First-principles data

When the (0001) face of K$_4$P$_2$Zn (space group R-3m, rhombohedral) is calculated with r2SCAN+rVV10, the semilocal ionisation energy is 2.56 eV and the semilocal electron affinity is 1.24 eV.
When the (001) face of potassium tetrasilicate (K$_2$Si$_4$O$_9$) (space group C2, monoclinic) is calculated with r2SCAN+rVV10, the surface energy is 0.31 J/m2.
When threefold vacancy in HfO2 at Δμ(O) = −2.1 eV is calculated with our DFT code (r2SCAN, Freysoldt), the depth of the first electron is 1.84 eV, the relaxation energy of the first electron is 1.11 eV, the correlation energy U is 0.561 eV and the binding energy is 0.000 eV.
We ran r2SCAN+rVV10 on the (11-20) face of wurtzite lanthanum nitride (space group P6$_3$mc, hexagonal) and found that its surface energy is 0.98 J/m2.
We ran VASP (PBEsol with hybrid band edges) on K-doped SnSe (10^19.3 cm⁻³) grown at 625 °C with an anion share of 0.7 and found that its log10 of the holes per cm³ is 19.39, its log10 of the compensating charge per cm³ is 15.75, its log10 of the solubility per cm³ is 20.02 and its supersaturation is -0.261 eV.
We ran DFT-PBE on the (101) face of dimanganese boride (Mn$_2$B) (space group I4/mcm, tetragonal) (spin polarization neglected) and found that its surface energy is 3.57 J/m2.
We ran DFT (r2SCAN) on interstitial H in delta-Ni2Al3 (space group P-3m1) and found that its binding energy of one added H atom is -0.37 eV, its volume that one added H atom takes up is 2.0 Å³ and its change of the cell's net moment with one H atom added is 0.00 μB.
We ran DFT (r2SCAN) on the (011) face of Ag$_4$Dy$_3$Ge$_4$ (space group Immm, orthorhombic) and found that its surface energy is 1.22 J/m2.
We ran DFT (r2SCAN) on Si: silicon with 1 P added and 3 Si removed, in charge state +1, structure 4105fe and found that its energy from the start is -1.08 eV.
We ran DFT-PBE on the HO–Si(O)(O)–O–Si–Cl surface dimer under +1% strain and found that its strain and crowding energy is 0.18 eV per dimer and its ionisation energy is 5.12 eV.
We ran DFT (r2SCAN) on Ca$_2$Cu$_2$NaSi$_2$ (space group Immm, orthorhombic) and found that its density is 2.98 g/cm³, its cohesive energy is 3.31 eV/atom and its states at Fermi level is 0.446 per eV per atom.
When Nb$_9$Y (space group P4/nmm, tetragonal) is calculated with DFT-PBE, the theoretical band gap is 0.00 eV.